First-principles data

monoclinic Nb3LiNa2O6 [Cm, monoclinic] | r²SCAN+D3(BJ)-ATM (remark: doubtful: it includes the strain energy of another functional's geometry) | energy of mixing from LiNbO2 and NaNbO2 in the R3m structure 19.41 meV/atom